{"compound": "SnSeS", "space_group": "P-3m1", "system": "on the lattice of MoSeS", "method": "PBE+D3(BJ)", "DOS within ~0.4 eV of EF [states/eV per atom]": 0.493}